DFT results

Sr2YRh9 (space group R-3m)
functional: r2SCAN
calculated electronic band gap: 0.0 eV

YPtSi (space group Pnma)
functional: r2SCAN
enthalpy of formation: -1.3 eV atom⁻¹

C14H10N4O4 (space group P-1)
functional: r2SCAN+rVV10
electron density-of-states effective mass: 4.6 mₑ
CB effective density of states at 300 K: 2.5e+20 per cm³
energy of the next conduction band above the lowest one: 0.06 eV
effective mass of holes: 36 mₑ
valence-band density-of-states effective mass: 23 mₑ
N_V (300 K): 2.7e+21 per cm³

P4N4F8 (space group P21/c)
functional: r2SCAN+rVV10 shifted to the HSE06 gap
zero-frequency electronic refractive index: 1.53
optical permittivity ε_opt: 2.33
n at 589 nm: 1.54
optical birefringence (λ → ∞): 0.093
birefringence value (Δn) at λ = 589 nm: 0.098
Abbe number V_d: 72
measured: refractive index 1.43 (at 589 nm, middle principal value)